Simulation summary

Compound, System, Functional, Remark, Change from spin-orbit coupling in the optical effective mass (undoped host with as many electrons in rigid bands) [%]
cubic ZnS (F-43m) doped with Al on 6.25% of the Zn sites (1.6×10²¹ cm⁻³), "neutral dopants in a periodic supercell, undoped r2SCAN lattice parameters", DFT-r2SCAN, the same calculation in HSE06 missed its lab check, 0.0
Zn2SnO4 (P4122) with F/(F+O) = 1.56% (7.7×10²⁰ cm⁻³), "periodic array of neutral dopants, site beside 3 Zn and 1 Sn, at the undoped r2SCAN lattice, site symmetry 1", DFT-r2SCAN, "the same calculation in HSE06 missed its lab check; another form is close in energy, and other methods may prefer it", 0.0
As-doped diamond (Fd-3m) with [As] = 5.5×10²¹ cm⁻³ (3.12 at.% on C sites), "neutral dopants in a periodic supercell, undoped r2SCAN lattice parameters", DFT-r2SCAN, the same calculation in HSE06 missed its lab check, 0.0
wurtzite CdSe (P6₃mc) containing 1.1×10²¹ cm⁻³ of I on the Se site (6.25% substitution), "r2SCAN+rVV10-optimized lattice of the undoped material, ordered uncharged dopants", DFT-r2SCAN, the same calculation in HSE06 missed its lab check, 0.0